Simulation summary

We ran HISS on intermetallic MgRuGa [I4mm, #107] and found that its theoretical band gap is 0.00 eV.